Simulation summary

| compound | space group | case | functional | softest optical mode frequency at q = 0 (negative if unstable) [cm-1] |
|---|---|---|---|---|
| ordered YAl0.5In0.5O3 | Cm | (100) biaxial strain, ε_∥ = -3%, ε_⊥ = 0 | DFT-PBEsol | 86.74 |